Q: What does B3LYP-D4/C-PCM give for the aqueous-phase reaction of HF with SiF3-SiH2F (Si cluster model) that breaks the Si-Si bond (1 M etchant, 3 more waters treated explicitly, associative channel) (remark: this method missed its lab check)?
A: The increase in Gibbs energy at 25 °C across the pair of points setting the barrier in ωB97M-V is 118.8 kJ/mol.

Task: estimate the B3LYP-D4/C-PCM result for the aqueous oxidation of the Si-Si bond of SiF3-Si(SiH3)2GeH3 (a cluster model of SiGe) by peracetic acid (3 further explicit waters, etchant at 1 mol/L, multistep oxidation) (remark: this method missed its lab check).
Answer: increase in Gibbs energy at 25 °C across the pair of points setting the barrier in ωB97M-V 30.0 kJ/mol

Q: What does B3LYP-D4/C-PCM give for the aqueous MoO2(OH)-OMoO2OH + HF2⁻ reaction (Mo–O cleavage, MoO3 cluster model) (4 additional explicit waters, etchant concentration 1 mol/L, via initial coordination of the entering group to the metal) (remark: this method missed its lab check; the metal has fewer neighbors than in many solids, so may react far more easily than its film; the metal may hold too few waters; ωB97M-V's barriers on metals are below measured ones; forms with a further bridge, which can be much lower, were left out)?
A: The increase in Gibbs energy at 25 °C across the pair of points setting the barrier in ωB97M-V is 28.9 kJ/mol.

Q: What does B3LYP-D4/C-PCM give for F⁻ attack on a SiF3-Ge(SiH3)3 cluster representing SiGe with Si–Ge bond rupture in aqueous medium (1 M etchant, 3 more waters treated explicitly, associative channel) (remark: this method missed its lab check; rough, as its top isn't a saddle; ωB97M-V's barriers for Ge and SiGe are far above those from measured etch rates)?
A: The increase in Gibbs energy at 25 °C across the pair of points setting the barrier in ωB97M-V is 36.6 kJ/mol.

Task: estimate the B3LYP-D4/C-PCM result for acid hydrolysis of the Al–P bond in the AlP cluster model AlCl2(H2O)-PH2 by aqueous H3O⁺ (3 extra explicit H2O, [etchant] = 1 M, hydrolysis pathway) (remark: this method missed its lab check; the metal has fewer neighbors than in many solids, so may react far more easily than its film; the metal may hold too few waters; ωB97M-V's barriers on metals are below measured ones).
Answer: increase in Gibbs energy at 25 °C across the pair of points setting the barrier in ωB97M-V 25.3 kJ/mol

Q: What does B3LYP-D4/C-PCM give for the aqueous cleavage of the Si-O bond of Si(CH3)2-O in the ring Si(CH3)2O(SiH2O) (a cluster model of a low-k organosilicate) by F⁻ (1 M etchant, 3 more waters treated explicitly, associative channel) (remark: this method missed its lab check)?
A: The increase in Gibbs energy at 25 °C across the pair of points setting the barrier in ωB97M-V is 39.8 kJ/mol.

Task: estimate the B3LYP-D4/C-PCM result for the aqueous cleavage of the Ti-N bond of Ti(OH)3-NHTi(OH)3 (a cluster model of the oxidised surface of a nitride of Ti) by NH2OH (by its O) (3 additional explicit waters, etchant concentration 1 mol/L, via initial coordination of the entering group to the metal) (remark: this method missed its lab check; rough, as its top isn't a saddle; the metal has fewer neighbors than in many solids, so may react far more easily than its film; the metal may hold too few waters; ωB97M-V's barriers on metals are below measured ones; forms with a further bridge, which can be much lower, were left out).
Answer: increase in Gibbs energy at 25 °C across the pair of points setting the barrier in ωB97M-V 16.5 kJ/mol

Task: estimate the B3LYP-D4/C-PCM result for the aqueous GeH2(OH)-SeGeH3 + OH⁻ reaction (Ge–Se cleavage, GeSe cluster model) (microsolvated by 3 additional H2O, c(etchant) = 1 mol/L, direct path without an adduct) (remark: this method missed its lab check).
Answer: increase in Gibbs energy at 25 °C across the pair of points setting the barrier in ωB97M-V 48.8 kJ/mol

Task: estimate the B3LYP-D4/C-PCM result for the aqueous cleavage of the Si-C bond of SiF3-CH2F (a cluster model of a low-k film, as made or after a plasma) by OH⁻ (3 further explicit waters, etchant at 1 mol/L, associative path) (remark: this method missed its lab check).
Answer: increase in Gibbs energy at 25 °C across the pair of points setting the barrier in ωB97M-V 147.6 kJ/mol

Q: What does B3LYP-D4/C-PCM give for the wet-etch step in which HF in water breaks the Ga-As bond of the GaAs cluster model Ga(OH)2(H2O)-AsH2 (4 additional explicit waters, etchant concentration 1 mol/L, via initial coordination of the entering group to the metal) (remark: this method missed its lab check; the metal has fewer neighbors than in many solids, so may react far more easily than its film; the metal may hold too few waters; ωB97M-V's barriers on metals are below measured ones)?
A: The increase in Gibbs energy at 25 °C across the pair of points setting the barrier in ωB97M-V is 71.5 kJ/mol.

Task: estimate the B3LYP-D4/C-PCM result for the oxidation of the Al–N bond in the AlN cluster model Al(OH)2(H2O)-NH2 by H2O2 in aqueous solution (reactants plus 3 explicit H2O, etchant conc. 1 M, multistep oxidative route) (remark: this method missed its lab check; the metal has fewer neighbors than in many solids, so may react far more easily than its film; the metal may hold too few waters; ωB97M-V's barriers on metals are below measured ones).
Answer: increase in Gibbs energy at 25 °C across the pair of points setting the barrier in ωB97M-V 124.4 kJ/mol

Task: estimate the B3LYP-D4/C-PCM result for the aqueous cleavage of the Ge-Ge bond of GeH3-GeH3 (a cluster model of germanium) by acid hydrolysis with H3O⁺ (microsolvated by 3 additional H2O, c(etchant) = 1 mol/L, direct path without an adduct) (remark: this method missed its lab check; ωB97M-V's barriers for Ge and SiGe are far above those from measured etch rates).
Answer: increase in Gibbs energy at 25 °C across the pair of points setting the barrier in ωB97M-V 196.0 kJ/mol